Calculated properties

formula	space group	case	functional	remark	average hole effective mass (HSE06) [m_e]
monoclinic InAl2P3	Cc	-	HSE06 with spin-orbit coupling where it matters, averaged at 300 K, over all directions	-	0.66
monoclinic Cd2PCl2	P2_1/c	-	HSE06 with spin-orbit coupling where it matters, averaged at 300 K, over all directions	-	0.57
ZrCuSiAs-type LaMnAsO	P4/nmm	carriers: holes	HSE06 with spin-orbit coupling where it matters, averaged at 300 K, over all directions	without spin-orbit coupling	0.65
monoclinic Ba2MgAsP	C2/m	carriers: holes	HSE06 with spin-orbit coupling where it matters, averaged at 300 K, over all directions	-	0.54
monoclinic Cu2CdGeTe2Se2	C2	-	HSE06 with spin-orbit coupling where it matters, averaged at 300 K, over all directions	-	0.46
arsenopyrite-type RuAsS	-	-	HSE06 with spin-orbit coupling where it matters, averaged at 300 K, over all directions	-	0.71
orthorhombic ZnGa2GeN4	Pmn2_1	carriers: holes	HSE06 with spin-orbit coupling where it matters, averaged at 300 K, over all directions	-	1.40
orthorhombic SrCu2GeSe4	Ama2	-	HSE06 with spin-orbit coupling where it matters, averaged at 300 K, over all directions	-	0.93